Computed values

compound & symmetry & system & functional & remark & lattice thermal conductivity at 300 K (perpendicular to c) [W/(m K)] & lattice thermal conductivity at 300 K (along c) [W/(m K)] \\
\hline
ZnInGaO4 & #160 & Ag dopant on an In site, ordered host lattice, charge-neutral defect with 2 unpaired electron spins, N_defect = 1 x 10^20 cm^-3 & r²SCAN + T-matrix and Boltzmann transport & this method missed its lab check; leaves out scattering by the defect's spin or reorientation; the change in the bonds probably reaches beyond the atoms calculated; the real, disordered material conducts heat much less well & 25.9 & 16.6 \\
alpha-Ga2O3 & #167 & As dopant on an O site, charge state +5, off-site As (interstitial–vacancy-like), free-carrier scattering neglected, defect concentration 1×10²⁰ cm⁻³ & PBEsol (partly with r²SCAN force constants) + T-matrix and Boltzmann transport & the same calculation in r2SCAN missed its lab check on dopants that give free carriers; the defect's scattering is probably a little low & 8.05 & 9.15 \\